| Compound | Symmetry | System | Functional | Computed band gap [eV] | lab value |
|---|---|---|---|---|---|
| Al3As2Bi | I-4m2 | (100) surface, 10.4 Å thick film | HSE06@PBE | 0.65 | - |
| PbO | P4/nmm | sheet, 4 layers | hybrid DFT (HSE06) | 2.25 | bulk PbO (litharge (α, tetragonal), P4/nmm): band gap 1.9 eV |
| PtPdSi | F-43m | (110) surface, 6.1 Å thick film | DFT-PBE | 0.00 | - |
| PtS | P42/mmc | - | RPBE | 0.37 | optical gap 0.8 eV (tetragonal, B17, polycrystal) |